Computed values

## trigonal InGaAl4P6 (P3m1, No. 156), neutral antisite In on the P sublattice (site 5 of 6), cell size N_atoms = 36
r²SCAN results
mean radial displacement of the defect's first coordination shell (positive outward): 0.222 angstrom
maximum atomic displacement in the host lattice: 0.236 angstrom

## TlO3Br (R3m)
HSE results
calculated band gap: 5.3 eV

## orthorhombic RuPd5Pt3 (Imm2, No. 44)
PET-OMat-S (machine-learned potential) results
transverse acoustic velocity v_T in polycrystalline form: 2.038 km s⁻¹
Debye temperature from elastic constants: 275.6 K

## tetragonal IrRh4Al5 (P4/mmm, No. 123), neutral Al vacancy (site 2 of 3), 40-atom supercell, referenced to the pure elements
SevenNet-0 (machine-learned potential) results
energy of formation: 2.8 eV

## monoclinic LaBiO3 (P2_1/c, No. 14)
MACE-MPA-0 (machine-learned potential) results
G_H: 24.40 GPa
Hill-averaged Young's modulus: 61.55 GPa
ν_VRH: 0.261
polycrystalline P-wave velocity: 3.237 km s⁻¹
transverse acoustic velocity v_T in polycrystalline form: 1.840 km s⁻¹
Debye temperature from elastic constants: 231.4 K

## orthorhombic gallium(010) surface (Cmcm, No. 63), 8.0 Å slab
TM results
mean density of states in a window of roughly ±0.2 eV centred on E_F: 0.502 states/eV per atom

## Li2TeCl6 (P-31m), sheet, 1 layer
HISS+SOC results
CBM depth below vacuum: 4.3 eV

## orthorhombic Sc3Se2S(100) surface (Immm, No. 71), 9.4 Å slab
r²SCAN results
mean nearest-neighbour (NN) spacing: 2.575 angstrom
extent of the slab's atomic coordinates along the surface normal: 7.889 angstrom
minimum distance between any two atoms: 2.431 angstrom

## rhombohedral SrCu2Sn (R-3m, No. 166)
PET-MAD-S 1.6 (machine-learned potential) results
average volume per atom: 23 A^3/atom

## hexagonal dihafnium sulfide (P6_3/mmc, No. 194), B substituting for S, 1-in-8 replacement
HSE results
mean density of states in a window of roughly ±0.4 eV centred on E_F: 0.242 states/eV per atom

## tetragonal TiMoVO6(100) surface (P4_2nm, No. 102), 7.0 Å slab
HISS results
remark: doubtful: this k-mesh is coarse for a metal
CBM depth below vacuum: 5.3 eV

## rhombohedral Sb3Se4 (R-3m, No. 166), neutral Se vacancy (6-fold site), 49-atom host supercell, Se-rich regime
rev-vdW-DF2 results
remark: doubtful: it includes the strain energy of another functional's geometry
energy of formation: -0.2 eV

## orthorhombic ZrFeNi2Pd2 (Imm2, No. 44)
PET-OMat-S (machine-learned potential) results
average volume per atom: 15 A^3/atom

## AlB2-type manganese diboride, Cu substituting for Mn, 1-in-8 replacement
r²SCAN results
lattice parameter a: 3.011 angstrom
unit-cell parameter c: 3.060 angstrom
⟨d⟩ from the doped site to its 12 NNs: 2.317 angstrom
atomic volume change ΔΩ/Ω_0: 1.363 %

## rhombohedral Zr3TaS8 (R-3m, No. 166), neutral C interstitial, 24-atom supercell, referenced to the pure elements
r2SCAN+SOC results
remark: doubtful: it includes the strain energy of another functional's geometry
energy of formation: 2.3 eV

## Ni3Si (P63/mmc), Al substituting for Ni, 1 in 18
r²SCAN results
mean density of states in a window of roughly ±0.4 eV centred on E_F: 0.589 states/eV per atom

## tetragonal Ta4Co5(100) surface (I4/mmm, No. 139), 4.0 Å slab
WC results
net spin moment: 0.7 μB/atom

## rhombohedral Mn2Fe2Co(0001) surface (R-3m, No. 166), 9.9 Å slab
r²SCAN results
WF: 5.3 eV

## monoclinic ordered In1.5Ga1.5NAs2 (Cm, No. 8), O substituting for N, 1-in-6 replacement
r²SCAN results
remark: doubtful
substitutional energy: -1.9 eV

## DyNi2Ge2 (I4/mmm)
PBEsol+SOC results
mean density of states in a window of roughly ±0.4 eV centred on E_F: 1.564 states/eV per atom
largest local magnetic moment (spin contribution): 4.571 Bohr magnetons
max. abs. orbital moment on a single atom: 2.779 Bohr magnetons

## tetragonal CrMn2Pt (P4/mmm, No. 123), neutral antisite Cr on the Pt sublattice, cell size N_atoms = 32
PBEsol+DMFT results
largest lasting magnetic moment of any d shell in the paramagnetic regime: 3.938 Bohr magnetons
maximum instantaneous local moment of a d shell: 4.098 Bohr magnetons

## B2 iron monoaluminide, Cr substituting for Al, 1-in-16 replacement
v2-sregTM results
mean density of states in a window of roughly ±0.4 eV centred on E_F: 1.015 states/eV per atom
spin polarisation near the Fermi level: -62.67 %
largest local magnetic moment (spin contribution): 0.610 Bohr magnetons

## Ti2InN (P63/mmc), Gd substituting for In, 1 in 8
HSE results
remark: doubtful: the cells may be in different spin or electronic states, so their differences needn't come from the stated change
mean density of states in a window of roughly ±0.4 eV centred on E_F: 0.374 states/eV per atom

## LaAsS (Pnma), neutral La vacancy, 48-atom cell, from the pure elements
r²SCAN results
energy of formation: 8.0 eV

## Ti3Pt (Pm-3n)
DFT-LDA results
mean density of states in a window of roughly ±0.4 eV centred on E_F: 1.259 states/eV per atom

## Ba3Sr2CaO6 (C2)
GGA-PBEsol results
average volume per atom: 18 A^3/atom

## hexagonal Hf6PdIn2 (P-62m, No. 189), neutral Hf vacancy (13-fold site), 27-atom supercell, referenced to the pure elements
HSE results
remark: doubtful: it includes the strain energy of another functional's geometry
energy of formation: 2.4 eV

## tetragonal Ca4BiTe2Br(100) surface (I4/mmm, No. 139), 15.7 Å slab
HSE results
mean nearest-neighbour (NN) spacing: 3.111 angstrom
extent of the slab's atomic coordinates along the surface normal: 12.96 angstrom
minimum distance between any two atoms: 3.032 angstrom

## monoclinic ZrSn3S5BrTe2 (Cm, No. 8), close dopant pair
HSE12 results
remark: doubtful: it includes the strain energy of another functional's geometry
E_int of the pair (< 0 for attraction): -0.196 eV

## orthorhombic Al7P2As5 (Imm2, No. 44), neutral As vacancy (site 3 of 3), 28-atom supercell, referenced to the pure elements
PET-OMat-S+D3(BJ) (machine-learned potential) results
energy of formation: 3.7 eV

## monoclinic ordered Cd0.2Zn0.8Te (Cm, No. 8), neutral Te self-interstitial, 30-atom supercell, referenced to the pure elements
r²SCAN results
energy of formation: 2.4 eV

## Hf2Ni4ZnIn, (10-10)-cut slab, thickness of about 7 Å, with substitution of the outermost Ni by Pt
TM results
WF: 4.5 eV